## K3SbSe3 (space group P213), (111) surface
r²SCAN+rVV10 results
surface formation energy: 0.37 J m⁻²

## DyGa₃(211) slab (space group Pm3̄m)
DFT (r2SCAN) results
surface formation energy: 0.75 J m⁻²

## Ti₂ZnN(010) slab (space group Cmcm)
r²SCAN+rVV10 results
surface formation energy: 2.00 J m⁻²

## calcium chromate(VI) (CaCrO₄) (space group I4₁/amd), (310) surface, non-spin-polarized
DFT (r2SCAN) results
surface formation energy: 0.47 J m⁻²

## lanthanum oxytelluride (La₂O₂Te) (space group I4/mmm), (103) surface
r²SCAN+rVV10 results
surface formation energy: 0.84 J m⁻²

## Tc₂PdPt₈(511̄) slab (space group C2/m)
DFT (r2SCAN) results
surface formation energy: 1.91 J m⁻²

## YPtGa5 (space group P4/mmm), (102) surface
DFT (r2SCAN) results
surface formation energy: 0.93 J m⁻²

## PrNiZn(112̄1) slab (space group P6̄2m), non-spin-polarized
DFT (r2SCAN) results
surface formation energy: 1.11 J m⁻²

## Hg₃BeSe₄(101) slab (space group I4̄2m)
DFT (r2SCAN) results
surface formation energy: 0.30 J m⁻²

## HoAu₃Ga₇(202̄5) slab (space group R3̄c)
r²SCAN+rVV10 results
surface formation energy: 1.31 J m⁻²

## Ta₅W(001) slab (space group C2/m)
r²SCAN+rVV10 results
surface formation energy: 3.17 J m⁻²

## Ti3MnCo4 (space group Im-3m), (110) surface
DFT (r2SCAN) results
surface formation energy: 2.40 J m⁻²

## orthorhombic CaVO3 (space group Pnma), (121) surface
DFT (r2SCAN) results
surface formation energy: 1.09 J m⁻²

## Na₅Gd₄Si₄O₁₆F(110) slab (space group I4̄)
DFT (r2SCAN) results
surface formation energy: 0.99 J m⁻²

## AgGa₂AsSe₂(001) slab (space group I4̄m2)
r²SCAN+rVV10 results
surface formation energy: 0.46 J m⁻²

## ScIn₂(010) slab (space group Cmmm)
DFT (r2SCAN) results
surface formation energy: 0.94 J m⁻²

## ThCu2Si2 (space group I4/mmm), (116) surface
DFT (r2SCAN) results
surface formation energy: 1.53 J m⁻²

## SrZnSb₂(410) slab (space group Pnma)
r²SCAN+rVV10 results
surface formation energy: 0.54 J m⁻²

## MgZnS2 (space group P-4m2), (100) surface
r²SCAN+rVV10 results
surface formation energy: 0.72 J m⁻²

## Sc₂GaP(101) slab (space group Cmcm)
r²SCAN+rVV10 results
surface formation energy: 1.20 J m⁻²

## Cu₂In₂TeS₃(111̄) slab (space group C2)
r²SCAN+rVV10 results
surface formation energy: 0.57 J m⁻²

## Sc₇Rh₂Se₂(011) slab (space group Imm2)
DFT (r2SCAN) results
surface formation energy: 0.92 J m⁻²

## Cu2HgSiSe3S (space group Cm), (001) surface
r²SCAN+rVV10 results
remark: may be polar
surface formation energy: 0.94 J m⁻²

## Sc3TiNi4 (space group P4/mmm), (111) surface, no spin
DFT (r2SCAN) results
surface formation energy: 1.62 J m⁻²

## Ca₂TmTaO₆(001) slab (space group Imm2)
DFT (r2SCAN) results
remark: perhaps lowered by a distortion
surface formation energy: 1.95 J m⁻²

## AgCuCdSnSe₄(123) slab (space group I4̄)
r²SCAN+rVV10 results
surface formation energy: 0.55 J m⁻²

## Pd₄Cu₃Al₂(001) slab (space group I4/mmm)
DFT (PBEsol) results
surface formation energy: 1.81 J m⁻²

## theta-Ni2Si (space group P63/mmc), (0001) surface, no spin
DFT (r2SCAN) results
surface formation energy: 2.01 J m⁻²

## Zr₂WSi₂(211) slab (space group P4/mbm)
DFT (r2SCAN) results
surface formation energy: 2.21 J m⁻²

## InZr₃N₂(101̄1) slab (space group P6₃/mmc)
DFT (r2SCAN) results
surface formation energy: 1.66 J m⁻²

## Ag2MgSiTe4 (space group I-42m), (001) surface
DFT (r2SCAN) results
surface formation energy: 0.23 J m⁻²

## BrF5 (space group Cmc21), (110) surface
r²SCAN+rVV10 results
surface formation energy: 0.08 J m⁻²